CH2CHCHC(a) → CHCHCHC(a) + H(a) on the Rh(100) facet
functional: r2SCAN+rVV10//rev-vdW-DF2
remark: the same calculation in rev-vdW-DF2 missed its lab check
activation barrier relative to the adsorbed reactant: 0.35 eV

cubic indium monophosphide [F-43m], Co_In center, lowest-energy structure taken separately for each charge
functional: r2SCAN
relaxation volume in charge state -1 with the Fermi level at the valence band maximum: -17.9 Å3
relaxation volume at charge -1, Fermi level at the bottom of the conduction band: -31.6 Å3
formation energy shift per percent of tensile biaxial (001) strain, q = -1, at EF = EV: 69 meV/%
formation energy strain slope, uniaxial tension ∥ [110], q = -1, EF − E_VBM = 0: 35 meV/%

Si2H6 adsorbed on Si-terminated IrSi(011) (axes b < a < c) precovered with 2.5 CH2CHCH2 per nm², 1.57 nm² of surface per periodic cell
functional: RPBE//rev-vdW-DF2
remark: the same calculation in rev-vdW-DF2 missed its lab check on clean surfaces; it may split as it lands
ΔE_ads (negative for stable adsorption): 0.26 eV

Pt2Si (diplatinum silicide) [I4/mmm], free-standing [001] nanowire (d = 0.77 nm), 18-atom Pt12Si6 repeat unit
functional: PBEsol on rescaled r2SCAN geometries
remark: run without spin, though it may be magnetic
density of states at the Fermi level: 0.779 states/(eV atom)

Re (rhenium) [P63/mmc], freestanding 0.42-nm-thick (10-11)-oriented thin film, 4 atomic layers, both surfaces Re-terminated and cleaved 0.35 Å above the next layer, T = 300 K, transport along [11-2-3]
functional: RPBE on rescaled r2SCAN geometries
remark: not checked against measurements
ballistic-limit G/W (chemical potential shift Δμ = -0.2 eV): 6.76 G₀/nm
ballistic-limit G/W (chemical potential shift Δμ = -0.1 eV): 6.67 G₀/nm
ballistic-limit G/W (chemical potential shift Δμ = +0.1 eV): 4.93 G₀/nm
ballistic-limit G/W (chemical potential shift Δμ = +0.2 eV): 6.12 G₀/nm

gas-phase dissociative electron attachment e⁻ + ScCp2H → ScCpH⁻ + Cp
functional: ωB97M-V//ωB97X-D3(BJ)
remark: not checked against measurements; a ground state's spin is unsure; spin-contaminated
minimum energy thermochemically required for the reaction at 0 K: 4.11 eV

amorphous SiOₓ with x = 1.75 (modelled as Si40O70), reaction Si-Si + HCl → Si-Cl + H-Si of one molecule with one Si-Si bond, at one 2.35 Å bond picked for a low transition state, with the attacked Si bonded to 3 O and 1 Si, and the leaving Si to 3 O and 1 Si at angles of 102°, 103° and 132° to the bond
functional: transition-state theory on r2SCAN+rVV10
remark: not checked against measurements; the glass is a bond-switching model; may be several orders of magnitude too high; the highest of 2 saddles; no tunnelling or back reaction
intrinsic rate constant at 25 °C with the molecule in place at the bond (log10 of the value in s⁻¹): -9.3
log₁₀ of the pseudo-first-order rate constant per bond in s⁻¹, in equilibrium with gas at 1 bar and 25 °C: -10.6

the reaction SiH3N(CH3)2* → SiH2N(CH3)2* + H* on Si-terminated MnP-type RhSi(011) (axes b < a < c) precovered with 12.6 Si per nm², 1.58 nm² cell
functional: r2SCAN+rVV10//rev-vdW-DF2
remark: the same calculation in rev-vdW-DF2 missed its lab check on clean surfaces' barriers; the search may have missed a lower arrangement of the layer
activation barrier relative to the adsorbed reactant: 0.34 eV
transition-state energy referenced to the vapour-phase reactant: -0.65 eV

the aqueous equilibrium [TaO(OH)3(H2O)2] + C6H6O3 ⇌ [Ta(C6H5O3)(OH)4] + 2 H2O, ligand, in any protonation state: maltolate
functional: r2SCAN-D4/SMD//B3LYP-D4 with no outer waters
remark: not checked against measurements, and ωB97M-V/SMD's mean absolute error on binding constants is 9.3 log units
log K at 25 °C: 9.8

clean AlN(10-10), ordered monolayer of the carboxylic acid C12H24O2 (R-COOH → RCOO* + H*, R = undecyl, H* on a surface anion), 2-molecule cell, 4.32 molecules/nm²
functional: optB88-vdW on rev-vdW-DF2 geometries
remark: this kind of calculation missed its lab check; such changes were mostly too negative
WF shift vs. uncoated substrate (flat-band vacuum-level step): -0.57 eV

HF2⁻/NH4⁺ etching of the Si-H bond of SiH3-H in water, reactants plus 3 explicit H2O, preformed etchant complex conc. 1 M, associative mechanism
functional: r2SCAN-D4/SMD//B3LYP-D4
remark: this method missed its lab check
G(reactant complex) − G(separated reactants) at 25 °C: 23.2 kJ/mol
Gibbs free energy of the first transition state (Si-F bond formation and 2 H transfers) relative to the separated reactants at 25 °C: 67.1 kJ/mol
free energy ΔG of the reaction intermediate referenced to infinitely separated reactants (adduct, 25 °C): 61.1 kJ/mol
free energy of the second transition state (Si–H bond breaking and hydrogen transfer) with respect to the isolated reactants at 25 °C: 61.2 kJ/mol
relative free energy of the product complex (PC) at 25 °C, with the sum of the isolated reactants set to zero: -54.8 kJ/mol

monoclinic ZrO2 [P21/c], interstitial N, net spin 1 μB at charge -2 and 0 μB at charge -3
functional: HSE06 + one-dimensional multiphonon theory
remark: one charge is never the lowest (negative U); the carrier changes its orbital on the way; the host also self-traps holes; from an extrapolated curve; other routes probably dominate; such values missed their lab check badly, and real capture can be far faster
direct multiphonon-emission cross section for valence-band hole capture at room temperature, q = -3: 5.8e-17 cm²
direct multiphonon-emission cross section for valence-band hole capture at 150 K, q = -3: 3.1e-17 cm²
direct multiphonon-emission cross section for valence-band hole capture at 450 K, q = -3: 1.2e-16 cm²
direct multiphonon rate coefficient for hole capture at room temperature into the defect with initial charge q = -3: 3.7e-10 cm³/s
Ea of the hole-capture cross-section σp(T) around 300 K (initial charge state q = -3): 0.04 eV

aqueous process yielding Si(SiH3)(OSiH3)2(OP(O)(OH)2) + SiH3(OH) from H3PO4 + Si(SiH3)(OSiH3)3, un-ionized molecules at 1 M in pure water, without explicit solvation
functional: ωB97M-V/SMD//B3LYP-D4
remark: checked against only a few measurements
reaction free energy at 25 °C: 13.0 kJ/mol
ΔrE (electronic): -0.5 kJ/mol

argutite (germanium(IV) oxide), Co_Ge center, spin-polarized, total moment 1 μB at charge state 0 and 0 μB at charge state -1
functional: HISS
remark: such values missed their lab check
full width at half maximum of the emission band at 0 K for electron capture at charge 0: 0.59 eV

otherwise clean GaN(10-10), reaction Al(CH3)2* + H* → AlCH3* + CH4(g) (elimination from an adsorbed fragment; the group's CH3 leaves with the other site's H) at two bonded surface atoms (Ga-H and N-Al(CH3)2), 1.32 nm² cell
functional: transition-state theory on HSE06-D3(BJ)//r2SCAN+rVV10
remark: not checked against measurements; the surface rearranged as it relaxed
log10 kIS→TS (k in s⁻¹, IS = start of the path) at 700 °C: 1.9
log10 kIS→TS (k in s⁻¹, IS = start of the path) at 900 °C: 4.0
log10 kIS→TS (k in s⁻¹, IS = start of the path) at 1100 °C: 5.4

gas-phase dissociative ionization e⁻ + Ni(OH)(dmamp) → Ni(OH)⁺ + dmamp + 2 e⁻, dmamp: 1-dimethylamino-2-methyl-2-propoxo
functional: B2GP-PLYP-D3(BJ)//ωB97X-D3(BJ)
remark: not checked against measurements
minimum energy thermochemically required for the reaction at 0 K: 13.13 eV